Computed values

[HSE] WHg2P2S2 (space group P3m1): calculated band gap = 0.27 eV
[r²SCAN+rVV10] BaHgTe₂ (space group R3̄m): calculated band gap = 1.80 eV